Simulation summary

Within DFT (r2SCAN), Hᵢ in 4H-SiC (polytype 4H, total charge Q = +1, local symmetry Cs) is found to have a hydrogen–carbon bond distance in the defect center of 1.112 Å and a total spin moment m_spin of 0 μB.